PBE+D3(BJ) predicts that a sheet of NbSnS4 in C2/m (1 layer) has a cleavage energy of 0.41 J/m2.
PBEsol predicts that the (010) surface of Zr3CN2 in Immm (4.6 Å film) has a mean nearest-neighbour (NN) spacing of 2.206 Å, a film thickness measured between the outermost atomic centers of 2.366 Å and a minimum interatomic distance of 2.196 Å.
SevenNet-0 (machine-learned potential) gives the (100) surface of ordered Zr0.5Ti0.5O2 in Pmn21 (7.8 Å film) a surface energy σ of 0.43 J/m2.
PBE gives Fe3Co2Ni in Cmmm (remark: doubtful: it includes the strain energy of another functional's geometry) a formation energy of -0.02 eV per atom.
PW91 gives a (001) film of CoPt (about 9 Å thick ({10-10} on the underlying hexagonal axes), with Fe for the outermost Pt) a DOS near E_F (about ±0.2 eV) of 0.943 states/eV per atom, a DOS spin polarization near E_F of -62.05 % and a highest spin magnetic moment among all atomic sites of 2.916 μ_B.
HSE06 gives the (11-20) surface of ordered Sn0.25Si0.75 in P3m1 (6.1 Å film, hydrogen-capped) a theoretical direct band gap of 3.095 eV.
vdW-DF predicts that the (110) surface of chalcopyrite AgGaS2 in I-42d (6.1 Å film) (remark: doubtful: it includes the strain energy of another functional's geometry) has a surface energy σ of 0.48 J/m2.
PBE predicts that Zn4TeSe2O in P-42m has a mass density of 5.396 g/cm^3, a mean nearest-neighbour (NN) spacing of 2.266 Å, a length of lattice vector a of 5.562 Å, a c lattice constant of 5.600 Å, an average distance between Se and its 4 nearest neighbours of 2.502 Å and an average distance between O and its 4 nearest neighbours of 2.105 Å.
r2SCAN predicts that the (100) surface of Ru2Si in Pnma (5.2 Å film) has a DOS near E_F (about ±0.2 eV) of 0.943 states/eV per atom.
PET-OMat-S (machine-learned potential) predicts that a neutral V_Ga center (site 2 of 4) in Ga4N3P in P3m1 (32-atom cell, from the pure elements) has a formation energy E_f of 0.78 eV.
PW91 predicts that the (100) surface of BaSrRuO4 in I4mm (3.9 Å film) has a DOS near E_F (about ±0.2 eV) of 0.699 states/eV per atom.
LAK gives SrCdAl2Sb in P3m1 a DOS near E_F (about ±0.4 eV) of 0.263 states/eV per atom.
r2SCAN+SOC predicts that a Ca_Ba center in BaPtSi3 in I4mm (1 in 5) has a DOS near E_F (about ±0.4 eV) of 0.305 states/eV per atom.
PBE+D3(BJ) predicts that an isolated sheet of ordered GaTe0.5Se0.5 in R3m (3 layers) (remark: doubtful) has an ionization energy of 4.50 eV.
HSE06@PBE predicts that the (001) surface of GeSiO4 in P21 (7.1 Å film) has an electron affinity of 4.75 eV.
PBE predicts that As substituting for Ge (site 1 of 2) in R8 Ge in R-3 (1 in 32) has a DOS near E_F (about ±0.4 eV) of 0.208 states/eV per atom.
rev-vdW-DF2 predicts that a Cr_W center (next to 3 Se and 3 Te) in ordered WSe1.5Te0.5 in P3m1 (1 in 8) (remark: doubtful) has a length of lattice vector a of 3.351 Å, a c lattice constant of 13.31 Å, a mean dopant-site bond length (CN = 6) of 2.558 Å and a volume change per atom of -0.760 %.
PBE gives the (110) surface of LaNiSi in I41md (4.4 Å film) an electron work function of 3.00 eV.
PBE gives the (110) surface of PdNiGeSi in Pmm2 (7.0 Å film) an electron work function of 4.58 eV.
LDA predicts that a film, in (110) orientation, of KHg2 (about 11 Å thick) has an electron work function of 3.09 eV.
PET-MAD-S 1.6 (machine-learned potential) gives SnSi5 in P3m1 a cell volume per atom of 22.4 A^3/atom.
r2SCAN+SOC predicts that Sn3PbGe2Si2 in Fmm2 (remark: doubtful: it includes the strain energy of another functional's geometry) has a ΔE_mix vs. Pmm2 Sn2GeSi and Pmm2 Pb2GeSi of 10.74 meV/atom.
PBE predicts that a neutral V_N center in spinel Hf3N4 (28-atom cell, N-rich) (remark: doubtful: it includes the strain energy of another functional's geometry) has a formation energy E_f of 3.92 eV.
PBE0@PBE predicts that an isolated sheet of ordered Bi2Te0.5S2.5 has a theoretical band gap of 2.20 eV.